Compound & System & Method & Remark & Shortest Ir–Ir bond [Å] & Longest Ir–Ir bond [Å] & Length of the Ir-Cl bond to the adsorbed species [Å] & Length of the Ir-W bond to the adsorbed species [Å] \\
\hline
bare Ir(111) & surface Ir atom (bonded to 9 Ir, and to Cl and W of the adsorbate; 0.1 Å above the adsorbate-free surface's top heavy atom) beside intact adsorbed WOCl4, coverage 0.98 per nm² & r2SCAN+rVV10 & partly dissociated, with a bond stretched by over 18%; at best metastable, as a reacted form is lower & 2.70 & 2.80 & 2.41 & 2.86 \\